AgCu2Cl4 (P-42m) by AM05 → formation energy from the elements -0.4 eV atom⁻¹
Ba1 Gd1 Mn4 O7 (Cmc2_1) by PBE+U → formation energy from the elements -2.5 eV atom⁻¹
Mg3HfTi2Cu6 (Cmmm) by MACE-MPA-0 (machine-learned potential) → formation energy from the elements -0.1 eV atom⁻¹
Cu1 Pt5 (P4/mmm) by vdW-DF2 (remark: doubtful: it includes the strain energy of another functional's geometry) → formation energy from the elements 0.1 eV atom⁻¹
Bi1 Sb5 Se6 Te3 (P3m1) by TM (remark: doubtful: it includes the strain energy of another functional's geometry) → formation energy from the elements -0.2 eV atom⁻¹
Co2Cu4AgAl (Pmm2) by DFT (PBEsol) → formation energy from the elements 0.1 eV atom⁻¹
Ga1 Li2 Se2 Te2 Tl1 (P1) by DFT (PBEsol) → formation energy from the elements -0.6 eV atom⁻¹
Hf4BC3 (Pm-3m) by DFT (PBEsol) → formation energy from the elements -0.9 eV atom⁻¹
Fe2 Ge1 Hf1 (Fm-3m) by DFT (PBEsol) → formation energy from the elements -0.5 eV atom⁻¹
Ga3N2Sb (R3) by optB88-vdW (remark: doubtful: it includes the strain energy of another functional's geometry) → formation energy from the elements 0.0 eV atom⁻¹
Bi2 S2 Se1 (Pnnm) by DFT (r2SCAN) → formation energy from the elements -0.4 eV atom⁻¹
Mo2 N2 Ti1 V1 (Amm2) by DFT-LDA (remark: doubtful: it includes the strain energy of another functional's geometry) → formation energy from the elements -1.0 eV atom⁻¹
F6 Ir1 Na1 Rb1 (P312) by hybrid DFT (HSE06) → formation energy from the elements -2.3 eV atom⁻¹
Li4 Sc3 (I4/mmm) by BLYP (remark: doubtful: it includes the strain energy of another functional's geometry) → formation energy from the elements 0.1 eV atom⁻¹
Al1 Pd6 Ta1 (P4/mmm) by hybrid DFT (HSE06) (remark: doubtful: it includes the strain energy of another functional's geometry) → formation energy from the elements -0.7 eV atom⁻¹
Al1 Co2 Ti2 (Immm) by DFT-LDA → formation energy from the elements -0.5 eV atom⁻¹
TiGeO4 (P-4m2) by DFT (PBEsol) → formation energy from the elements -2.3 eV atom⁻¹
Cs1 Li1 Rb1 Sb1 (P2_1/m) by DFT (PBEsol) → formation energy from the elements -0.5 eV atom⁻¹
Co2NiIr2Al5 (P1), P1 order by MACE-MPA-0 (machine-learned potential) → formation energy from the elements -0.7 eV atom⁻¹
TaRu3 (Pmm2) by RPA@r²SCAN → formation energy from the elements -0.1 eV atom⁻¹
Au1 In3 Sr1 (I4mm) by TM (remark: doubtful: it includes the strain energy of another functional's geometry) → formation energy from the elements -0.4 eV atom⁻¹
Ge4 La3 Rh4 (Immm) by LAK (remark: doubtful: it includes the strain energy of another functional's geometry) → formation energy from the elements -1.0 eV atom⁻¹
Mo1 S4 W1 (P-6m2), P-6m2-ordered, unlike-pair fraction 50% by optB88-vdW (remark: doubtful: it includes the strain energy of another functional's geometry) → formation energy from the elements -1.1 eV atom⁻¹
Al5 Ga1 N2 P4 (Cm) by PET-OMAD-S+D3(BJ) (machine-learned potential) → formation energy from the elements -0.6 eV atom⁻¹